According to r²SCAN+SOC, Al5 In1 Y2 [I4/mmm, no. 139] has a volume per atom of 20 A^3/atom.
At the MACE-MPA-0 (machine-learned potential) level, B20 RuGe [P2$_{1}$3, no. 198] shows a volume per atom of 15 A^3/atom.
At the PET-OMAD-S+D3(BJ) (machine-learned potential) level, Al3 Ga1 N4 [P3m1, no. 156] (uniaxial strain ε = +0.8% along [0001]) shows a volume per atom of 11 A^3/atom.
At the DFT-PBE level, Al3 Ga2 Sb5 [I$\bar{4}$m2, no. 119] shows a volume per atom of 30 A^3/atom.
At the DFT-r2SCAN level, C2 Mo1 Zr1 [P4/mmm, no. 123] (+1.5% (001) biaxial strain) shows a volume per atom of 12 A^3/atom.
According to DFT-PBE, Hf1 N3 Ti1 Zr1 [P3m1, no. 156] has a volume per atom of 11 A^3/atom.
According to r²SCAN+D3(BJ), Bi1 Sb3 Se1 Te5 [Cm, no. 8] (-3% (001) biaxial strain) has a volume per atom of 31 A^3/atom.
At the DFT (LDA) level, cubic SrHfO3 [Pm-3m] (at 4.5 GPa) shows a volume per atom of 13 A^3/atom.